Computed values

When the elementary step HN(CH3)2* + * → CH3NHCH2* + H* on Rh(111) is calculated with rev-vdW-DF2, the C-H distance in the transition state (breaking bond) is 1.46 Å, the magnitude of the transition state's imaginary frequency (rigid slab) is 954 cm-1, the net Bader charge on the adsorbate in the transition state is 0.13 e and the zero-point correction to the forward barrier is -0.16 eV.

We ran r²SCAN+rVV10 on the reaction Ga(HCOO)3* → Ga vacancy + Ga(HCOO)3(g) at a top Ga atom (originally bonded to 3 F and 2 O) on surface-fluorinated β-Ga2O3(010), 11.6 F nm⁻² (1.37 nm² surface cell) (remark: not checked against measurements; a state may be metastable; the surface is metastable, as it has a lower form) and found that its desorption energy of the etch product is 5.72 eV.

We ran r2SCAN on interstitially incorporated Sn in amorphous AlN (charge 0 e, most stable site in each amorphous cell, cell-averaged) (remark: not checked against measurements; a learned potential made the glass; the glass settled further in some cells) and found that its solution energy (against bulk Sn) is 2.62 eV and its solution energy (against a free Sn atom) is -0.51 eV.

When an O atom (bonded to 1 In, 1 Ga and 2 Zn; 2.95 Å from the defect) at interstitial H (charge -1; as a hydroxyl; nearest metals Zn at 2.5 Å, Ga at 2.6 Å, In at 2.7 Å, Zn at 2.8 Å and Ga at 3.0 Å) in InGaZnO4 in a low-density amorphous state at 5.53 g/cm³ is calculated with r2SCAN (remark: not checked against measurements; a learned potential made the glass; the structure isn't a minimum in HSE06; metals trap two of the electrons, and in HSE06 such forms are almost never as stable as charge +1; includes a lasting rearrangement of the glass; without the cell's charged background, about 0.2 eV higher per unit of positive charge; with the core hole its sign may differ), the initial-state O 1s binding-energy shift (relative to its element's mean in the defect-free film) is 0.23 eV and the initial-state O 1s binding-energy shift (relative to the same atom without the defect) is -0.05 eV.

When the reaction Ge-S + HF → Ge-F + H-S of one molecule with one Ge-S bond in GeS2 in non-crystalline form (on average for 3 bonds taken as representative) is calculated with r²SCAN+rVV10 (remark: this method missed its lab check on reaction energies; a learned potential made the glass), the reaction energy (from the free gas and the empty glass, negative if favourable) is -0.07 eV.

When I adlayer on the Co(0001) surface (surface cell area 0.85 nm²) is calculated with rev-vdW-DF2, the work function (4.7 per nm²) is 4.55 eV, the mean Bader charge per adsorbate (4.7 per nm²) is -0.25 e, the work function (5.9 per nm²) is 4.60 eV, the mean Bader charge per adsorbate (5.9 per nm²) is -0.25 e, the work function (7.1 per nm²) is 4.56 eV and the mean Bader charge per adsorbate (7.1 per nm²) is -0.24 e.

We ran r2SCAN on P on Si's site next to interstitial H in 4H-SiC (P63mc) (4H polytype, charge 0, Cs symmetry, atom: the defect's H, with 1 P and 2 Si as neighbours) and found that its on-site force constant (stiffest axis, with all other atoms held) is 9.03 eV/Å², its on-site force constant (middle axis, with all other atoms held) is 7.94 eV/Å², its on-site force constant (softest axis, with all other atoms held) is 6.83 eV/Å² and its harmonic zero-point energy with H less that with D is 79 meV.

When HBr adsorbed on hydroxylated α-Al2O3(0001) with 15.3 × 10¹⁴ bridging OH per cm² (0.73 intact molecules per nm²) is calculated with RPBE-D3//r²SCAN+rVV10 (remark: not checked against measurements; at best metastable, as a reacted form is lower in r2SCAN+rVV10), the adsorption energy (negative if bound) is -0.38 eV.